| formula | system | functional | calculated energy gap [eV] |
|---|---|---|---|
| Mg2Ga2S5 | atomically thin sheet, bilayer, 180° twist, S on top of S | MS0 | 2.02 |